Computed values

amorphous Ge30Te36Se34 (at.%) / r²SCAN+rVV10 (remark: a learned potential made the glass) / harmonic lattice specific heat CV at 500 K 0.259 J/(g K) / harmonic lattice specific heat CV at 600 K 0.261 J/(g K)